According to r2SCAN0, Ca8Pt7SnF48 [R-3] has a density of 4.68 g/cm3 and an energy relative to the most stable decomposition products of 0 meV/atom.
At the r2SCAN+rVV10 level, orthorhombic Y<sub>3</sub>Bi<sub>2</sub>Te [Immm] shows a density of 7.39 g/cm3, an energy relative to the most stable decomposition products of 0 meV/atom, an atomization energy per atom of 4.74 eV atom⁻¹ and a total DOS at the Fermi energy of 0.32 per eV per atom.
At the r²SCAN level, trigonal Ca<sub>4</sub>Ta<sub>2</sub>O<sub>9</sub> [P-3c1] shows a density of 5.48 g/cm3, an energy relative to the most stable decomposition products of 16 meV/atom and an atomization energy per atom of 6.65 eV atom⁻¹.
At the r²SCAN level, hexagonal Ca<sub>5</sub>Ir<sub>19</sub>P<sub>12</sub> [P-62m] shows a density of 12.88 g/cm3, an energy relative to the most stable decomposition products of -10 meV/atom, an atomization energy per atom of 5.98 eV atom⁻¹ and a total DOS at the Fermi energy of 0.34 per eV per atom.
At the r²SCAN level, D019 Ti<sub>3</sub>Al shows a density of 4.28 g/cm3, an energy relative to the most stable decomposition products of -41 meV/atom, an atomization energy per atom of 4.70 eV atom⁻¹ and a total DOS at the Fermi energy of 0.53 per eV per atom. In the lab, it shows a density of 4.2 g/cm³.
According to HSE, rhombohedral Ag<sub>8</sub>Ga<sub>7</sub>CrO<sub>16</sub> [R-3m] has a density of 7.15 g/cm3 and an energy relative to the most stable decomposition products of 1 meV/atom.
At the r²SCAN level, orthorhombic HfNb<sub>2</sub>B<sub>4</sub> [Immm] shows a density of 8.99 g/cm3, an energy relative to the most stable decomposition products of 12 meV/atom, an atomization energy per atom of 7.21 eV atom⁻¹ and a total DOS at the Fermi energy of 0.14 per eV per atom.
According to r²SCAN, monoclinic Cu<sub>3</sub>AsSe<sub>2</sub>S<sub>2</sub> [C2] has a density of 5.14 g/cm3, an energy relative to the most stable decomposition products of 24 meV/atom, an atomization energy per atom of 3.42 eV atom⁻¹ and a total DOS at the Fermi energy of 0.14 per eV per atom.
At the r²SCAN level, triclinic NaCa<sub>3</sub>Al<sub>5</sub>SiO<sub>13</sub> [P1] shows a density of 2.55 g/cm3, an energy relative to the most stable decomposition products of 66 meV/atom and an atomization energy per atom of 6.07 eV atom⁻¹.
According to r2SCAN+rVV10, tetragonal ZnGa<sub>2</sub>GeN<sub>4</sub> [I-42m] has a density of 6.12 g/cm3, an energy relative to the most stable decomposition products of 5 meV/atom and an atomization energy per atom of 4.40 eV atom⁻¹.
According to r²SCAN, orthorhombic La<sub>2</sub>S<sub>3</sub> [Pnma] has a density of 4.92 g/cm3, an energy relative to the most stable decomposition products of -63 meV/atom and an atomization energy per atom of 5.85 eV atom⁻¹. When it is measured, the density is 5 g/cm³ (orthorhombic). When La2S3 (phase not stated) is measured, the cohesive energy is 6.04 eV per atom (heats of formation).
At the r²SCAN level, monoclinic Tb<sub>6</sub>AuSb<sub>5</sub> [C2/m] shows a density of 8.30 g/cm3, an energy relative to the most stable decomposition products of 82 meV/atom and a total DOS at the Fermi energy of 0.52 per eV per atom.
According to r2SCAN+U, orthorhombic Na<sub>3</sub>MoO<sub>4</sub> [Pmn2<sub>1</sub>] has a density of 3.07 g/cm3 and an energy relative to the most stable decomposition products of 60 meV/atom.
According to r2SCAN+rVV10, tetragonal Mg<sub>2</sub>HgCdSe<sub>4</sub> [P-4m2] has a density of 5.14 g/cm3, an energy relative to the most stable decomposition products of 22 meV/atom and an atomization energy per atom of 3.02 eV atom⁻¹.
According to OFR2, Ti4C3N [Pm-3m] has a density of 5.08 g/cm3 and a total DOS at the Fermi energy of 0.23 per eV per atom.
At the r²SCAN level, orthorhombic ZrCuZn<sub>5</sub> [Pnma] shows a density of 7.77 g/cm3, an energy relative to the most stable decomposition products of 69 meV/atom, an atomization energy per atom of 2.59 eV atom⁻¹ and a total DOS at the Fermi energy of 0.38 per eV per atom.
At the r²SCAN level, orthorhombic ZrSn<sub>2</sub> [Fddd] shows a density of 7.97 g/cm3, an energy relative to the most stable decomposition products of -46 meV/atom, an atomization energy per atom of 4.47 eV atom⁻¹ and a total DOS at the Fermi energy of 0.34 per eV per atom.
At the r²SCAN level, tetragonal Fe<sub>3</sub>Ni<sub>8</sub> [P4/mmm] shows a density of 8.84 g/cm3, an energy relative to the most stable decomposition products of 0 meV/atom, an atomization energy per atom of 4.78 eV atom⁻¹ and a total DOS at the Fermi energy of 0.57 per eV per atom.
At the r²SCAN level, chalcopyrite-type ZnGeP<sub>2</sub> shows a density of 4.17 g/cm3, an energy relative to the most stable decomposition products of -40 meV/atom and an atomization energy per atom of 3.32 eV atom⁻¹. When it is measured, the density is 4.04 g/cm³ (chalcopyrite, 298 K).
According to r²SCAN, orthorhombic YPd<sub>2</sub>Si [Pnma] has a density of 7.82 g/cm3, an energy relative to the most stable decomposition products of -12 meV/atom, an atomization energy per atom of 5.25 eV atom⁻¹ and a total DOS at the Fermi energy of 0.36 per eV per atom.
According to r²SCAN, antiperovskite La<sub>3</sub>InN has a density of 6.67 g/cm3, an atomization energy per atom of 4.83 eV atom⁻¹ and a total DOS at the Fermi energy of 0.439 per eV per atom. In experiments on it, the density is 6.821 g/cm³ (cubic, calculated from X-ray lattice parameter).
According to r²SCAN, hexagonal TiWNi<sub>6</sub> [P-6m2] has a density of 10.54 g/cm3, an energy relative to the most stable decomposition products of 23 meV/atom, an atomization energy per atom of 5.32 eV atom⁻¹ and a total DOS at the Fermi energy of 0.40 per eV per atom.
At the r2SCAN+rVV10 level, orthorhombic Li<sub>3</sub>AlGeO<sub>5</sub> [Pna2<sub>1</sub>] shows a density of 3.26 g/cm3, an energy relative to the most stable decomposition products of 17 meV/atom and an atomization energy per atom of 5.19 eV atom⁻¹.
At the r2SCANh level, Sn7SiO16 [R-3] shows a density of 7.39 g/cm3 and an energy relative to the most stable decomposition products of 193 meV/atom.
According to r2SCAN+rVV10, parkerite-type Rh<sub>3</sub>Bi<sub>2</sub>S<sub>2</sub> has a density of 9.58 g/cm3, an atomization energy per atom of 4.53 eV atom⁻¹ and a total DOS at the Fermi energy of 0.42 per eV per atom.
At the r2SCAN+rVV10 level, cubic TmTe [Fm-3m] shows a density of 8.94 g/cm3 and a total DOS at the Fermi energy of 0.531 per eV per atom.
At the r2SCAN+rVV10 level, trigonal PbGeTeO<sub>6</sub> [P312] shows a density of 6.85 g/cm3, an energy relative to the most stable decomposition products of -16 meV/atom and an atomization energy per atom of 4.47 eV atom⁻¹.
According to r2SCAN+U, monoclinic LuMoO<sub>4</sub> [C2/c] has a density of 7.90 g/cm3 and an energy relative to the most stable decomposition products of -13 meV/atom.
At the r²SCAN level, LiTi4N5 [I4/m] shows a density of 4.83 g/cm3, an energy relative to the most stable decomposition products of -1 meV/atom, an atomization energy per atom of 6.22 eV atom⁻¹ and a total DOS at the Fermi energy of 0.26 per eV per atom.
At the r²SCAN level, orthorhombic Ca<sub>2</sub>Ni<sub>3</sub>Ge<sub>2</sub> [Pmma] shows a density of 5.36 g/cm3, an energy relative to the most stable decomposition products of -5 meV/atom, an atomization energy per atom of 4.20 eV atom⁻¹ and a total DOS at the Fermi energy of 0.55 per eV per atom.
At the r²SCAN level, monoclinic Ga<sub>4</sub>NbO<sub>8</sub> [C2/m] shows a density of 5.56 g/cm3, an energy relative to the most stable decomposition products of 32 meV/atom and an atomization energy per atom of 5.34 eV atom⁻¹.
At the r²SCAN level, tetragonal TiCoNi<sub>2</sub> [P4/mmm] shows a density of 8.18 g/cm3, an energy relative to the most stable decomposition products of 34 meV/atom, an atomization energy per atom of 5.02 eV atom⁻¹ and a total DOS at the Fermi energy of 0.43 per eV per atom.